Within DD-r2SCANH, vanadium substituting for zirconium in polar orthorhombic ZrO2 (1/16 substitution) is found to have a theoretical largest energy gap near the Fermi level of 3.944 eV, a theoretical occupied-unoccupied gap of 3.944 eV, a net spin magnetisation per cell of 1 Bohr magnetons and a maximum local spin moment of 0.836 Bohr magnetons. Measurements on undoped ZrO2 (phase not stated) find a band gap of 5.8 eV (indirect).
Within BEEF-vdW, a (11-20)-oriented surface of rhombohedral Zr3NbC2N2 (space group R-3m, #166) (t_film = 6.4 Å) is found to have a theoretical band gap of 0.00 eV.
Within BLYP, a (100)-oriented surface of tetragonal Ni2AuZn (space group I-4m2, #119) (t_film = 5.6 Å) (remark: doubtful: it includes the strain energy of another functional's geometry) is found to have a surface energy per unit area of 1.24 J/m².
Within BEEF-vdW, orthorhombic CaPd2GeP (space group Fmm2, #42) is found to have a mean density of states in a window of roughly ±0.4 eV centred on E_F of 0.464 states/eV per atom.